Calculated properties

DD-r2SCAN predicts that a N(O)-N(O) pair in monoclinic HfO2 [P2_1/c] (lowest-energy configuration for each charge state) (remark: the supercell may bias an open shell's anisotropy; not checked against measurements) has a gradient of formation energy against tensile biaxial strain, (001) plane, charge +3, p-type limit (EF at VBM) of -23 meV/% and a slope of defect formation energy vs. tensile strain, uniaxial stress along [100], charge +3, Fermi level at the valence band edge of 42 meV/%.
r2SCAN+rVV10//rev-vdW-DF2 predicts that the reaction CH3CH2I* → CH2CH2I* + H* on Ir(111) precovered with 1.9 (EtCp) per nm² (1.61 nm² cell) (remark: the same calculation in rev-vdW-DF2 missed its lab check on clean surfaces' barriers; the clean surface's cell may differ in width; further bonds break past the saddle) has a transition-state energy relative to that on the clean surface, both referenced to the gas phase of 0.40 eV.
HSE06 ΔSCF on r2SCAN geometries predicts that a-InGaZnO (In:Ga:Zn = 1:2:1) (quenched sample no. 5, free of defects) (remark: such values missed their lab check; a learned potential made the glass) has a change in the mean O 1s − In 3d binding energy difference relative to crystalline In2O3 of 0.31 eV, a change in the mean core-level separation Eb(O 1s) − Eb(Ga 2p) compared with the β-Ga2O3 crystal of -0.21 eV and a change in the mean O 1s − Zn 2p binding energy difference relative to crystalline ZnO of -0.25 eV.
rev-vdW-DF2 predicts that the decomposition of adsorbed Mo(NH2)(PF3) to adsorbed Mo(NH2) and PF3 over the Mo/N-terminated (001) surface of β-Mo2N (remark: further bonds break past the saddle) has a Mo-P bond length in the transition state (breaking bond) of 3.49 angstrom, an imaginary frequency of the transition state (magnitude, rigid slab) of 33 cm-1, a Bader charge on the adsorbate in the transition state (net) of -0.95 e and a ΔE_ZPE‡ for the forward reaction of -0.02 eV.